a-SiO2 with an OH site density of 4.1 sites/nm², bis(ethylcyclopentadienyl)ruthenium adsorbed on a full inhibitor layer of phenylphosphonic acid (bound by PhPO3H2 + OH* → PC6H6O3* + H2O; 3.4 per nm²), less one molecule per cell,, lateral cell area: 1.45 nm² / transition-state theory on ωB97M-V//r²SCAN+rVV10 (remark: not checked against measurements; one patch of a glass that a learned potential made; the slab has a lower form; with estimated vibrations) / activation energy for molecular desorption from the Arrhenius equation at 250 °C 0.77 eV / log10[k_des,mol (s⁻¹)] at 150 °C 9.1 / log10[k_des,mol (s⁻¹)] at 250 °C 10.9 / log10[k_des,mol (s⁻¹)] at 350 °C 12.0
amorphous HfO2 with 6.7 OH per nm², MoCl5 adsorbed on a full inhibitor layer of trimethoxy(propyl)silane (bound by Si(nPr)(OMe)3 + H* → SiC5H13O2* + CH4O; 2.5 per nm²), 1.19 nm² cell / transition-state theory on r²SCAN+rVV10 (remark: not checked against measurements; one patch of a glass that a learned potential made; with estimated vibrations) / activation energy for molecular desorption from the Arrhenius equation at 400 °C 0.51 eV / base-10 logarithm of the Arrhenius A factor for non-dissociative desorption in s⁻¹ at 400 °C 16.5 / log10[k_des,mol (s⁻¹)] at 250 °C 11.6 / log10[k_des,mol (s⁻¹)] at 400 °C 12.8
O-terminated TiN(111) with 1 ML O on the sites of the next N layer and H on 1/3 of the O atoms, (benzene)(1,3-cyclohexadiene)ruthenium adsorbed, lateral cell area: 0.93 nm² / transition-state theory on r²SCAN+rVV10 (remark: not checked against measurements) / activation energy for molecular desorption from the Arrhenius equation at 250 °C 0.84 eV / base-10 logarithm of the Arrhenius A factor for non-dissociative desorption in s⁻¹ at 250 °C 17.5 / log10[k_des,mol (s⁻¹)] at 150 °C 7.5 / log10[k_des,mol (s⁻¹)] at 250 °C 9.4 / log10[k_des,mol (s⁻¹)] at 350 °C 10.7 / log10[k_des,mol (s⁻¹)] at 450 °C 11.6
a-Al2O3 with an OH site density of 7.2 sites/nm², MoCl5 adsorbed on a full inhibitor layer of 1,2-ethanedithiol (bound by ethanedithiol + OH* → C2H5S2* + H2O; 2.7 per nm²), lateral cell area: 1.11 nm² / transition-state theory on optB88-vdW//r²SCAN+rVV10 (remark: not checked against measurements; one patch of a glass that a learned potential made; the reference layer relaxed to a lower form; the slab has a lower form; with estimated vibrations) / activation energy for molecular desorption from the Arrhenius equation at 400 °C 1.35 eV / log10[k_des,mol (s⁻¹)] at 250 °C 5.1 / log10[k_des,mol (s⁻¹)] at 400 °C 8.1 / log10[k_des,mol (s⁻¹)] at 550 °C 9.9